First-principles data

Within DFT-r2SCAN, monoclinic Y2Se3 (space group C2/c) is found to have a mean distance from Se to its 4 nearest neighbours of 2.860 Å.
trigonal In3AsSb2 (space group P-3m1) was studied in DFT-PBEsol, where its elastic constant C33 equals 81.71 GPa, its elastic constant C44 equals 35.55 GPa, its Poisson's ratio (Hill average) equals 0.343, its longitudinal speed of sound in a polycrystal equals 3.532 km/s, its transverse speed of sound in a polycrystal equals 1.729 km/s and its elastic Debye temperature equals 195.5 K.
Within DFT-r2SCAN, monoclinic LiScPt (space group P2_1/m) is found to have a density of states within about 0.4 eV of the Fermi level of 0.561 states/eV per atom and a highest zone-centre vibration of the computed cell of 498.8 cm⁻¹.
Within r2SCAN+SOC, tetragonal BaPtSnSi2 (space group I4mm) is found to have a volume of 22.2 Å³/atom.
Within MACE-MPA-0 (machine-learned potential), tetragonal Ba2LuO3Cl (space group P4/nmm) is found to have an elastic constant C44 of 26.16 GPa, a Poisson's ratio (Hill average) of 0.280, a longitudinal speed of sound in a polycrystal of 4.076 km/s, a transverse speed of sound in a polycrystal of 2.252 km/s and an elastic Debye temperature of 272.6 K.
tetragonal HfMo5Ga2 (space group P-4m2) was studied in DFT-HSE06, where its volume equals 15.6 Å³/atom.
Within DFT-r2SCAN, tetragonal Ba6InGaO10 (space group I-42m) (-1.5% (001) biaxial strain) (remark: without LO-TO splitting) is found to have a highest zone-center phonon of 629 cm-1.
rhombohedral Al5PSb4 (space group R3m) was studied in DFT-r2SCAN, where its lowest optical phonon at the zone centre (negative if imaginary) equals 41.21 cm⁻¹, its mean lattice thermal conductivity at 300 K equals 25.34 W/(m K), its lattice thermal conductivity across the c axis at 300 K equals 28.41 W/(m K) and its mean lattice thermal conductivity at 300 K with a single isotope of each element equals 25.92 W/(m K).
trigonal LiLaSTe (space group P3m1) was studied in DFT-r2SCAN, where its formation energy equals -1.89 eV/atom.
trigonal SnHfS2Se2 (space group P3m1) (lattice fixed to that of SnPtS2Se2) was studied in r2SCAN+rVV10 (remark: without LO-TO splitting), where its highest zone-center phonon equals 347 cm-1.
orthorhombic Rb4HCl3 (space group Cmmm) was studied in DFT-HSE06, where its theoretical band gap equals 4.70 eV.
monoclinic LiSn2I5 (space group C2) was studied in DFT-PBEsol, where its transverse speed of sound in a polycrystal equals 1.252 km/s and its elastic Debye temperature equals 123.5 K.
MgCdZn2Se2S2 (space group C2) was studied in DFT-HSE06, where its highest zone-centre vibration of the computed cell equals 349.6 cm⁻¹ and its energy of mixing from MgCdZn2Se4 and MgCdZn2S4 in the I-42m structure equals 4.553 meV/atom.
Within DFT-r2SCAN, trigonal Ba2SeH2 (space group P-3m1) is found to have a hole mass (harmonic mean over directions) of 0.708 m_e.
tetragonal Mn2CuGe (space group P4/mmm) was studied in HSEsol (remark: doubtful: it relaxed to a cell whose proportions differ from the given one's by over 8%), where its theoretical band gap equals 0.00 eV.
K2LiIrBr6 (space group P-3m1) was studied in TM, where its formation energy equals -1.31 eV/atom.